Computed values

Task: estimate the evGW@r²SCAN result for AlAuSe2 (P42/m).
Answer: calculated Eg (direct) 5.020 eV

Q: What does HSE give for Sn2PtAuPd (P3m1) (remark: without LO-TO splitting)?
A: The highest phonon wavenumber at q = 0 (without LO–TO splitting) is 194 1/cm.

Task: estimate the r²SCAN+SOC result for Nb2W3Ta (Cmm2).
Answer: density of states within about 0.2 eV of the Fermi energy 0.733 states/eV per atom

Task: estimate the HSE result for AlGa2ScN4 (Cmmm) (+2% biaxial strain parallel to (010)).
Answer: calculated VBM–CBM gap 1.6 eV

Task: estimate the PET-OMAD-S (machine-learned potential) result for TiSe2 (Fd-3m).
Answer: compression modulus 47 GPa

Task: estimate the GGA-PBEsol result for ordered In0.4Al0.6N (R-3m) (uniaxial strain ε = +1% along [11-20]).
Answer: V/N 10 Å³ per atom

Task: estimate the mBEEF result for GaAlO2 (R-3m) (+1.2% uniaxial strain along [1-100]).
Answer: density of states within about 0.2 eV of the Fermi energy 0.027 states/eV per atom, strain-induced change in total energy 1.709 meV/atom and uniaxial stress (tension positive) 4.064 GPa

Task: estimate the GGA-PBEsol result for ordered Mg0.8Zn0.2S (R3m).
Answer: formation energy -1.3 eV per atom

Q: What does r²SCAN give for Cu4CaBaSi4N2 (Cmmm)?
A: The density of states within about 0.4 eV of the Fermi energy is 0.285 states/eV per atom and the highest zone-center phonon frequency of the computed cell is 970.5 1/cm.

Task: estimate the r²SCAN result for Ga2NSb (Cm) (remark: without LO-TO splitting).
Answer: highest phonon wavenumber at q = 0 (without LO–TO splitting) 629 1/cm

Q: What does r²SCAN give for AgCoMg2 (P4/mmm) (remark: doubtful: a missing or small moment may come from starting with too little spin, or none)?
A: The elastic constant C13 is 71.47 GPa, the elastic constant C33 is 100.4 GPa and the elastic constant C44 is 65.90 GPa.

Task: estimate the rMS-RPBEl result for AlFeMn (P4/nmm).
Answer: net spin moment 0.8 μB per atom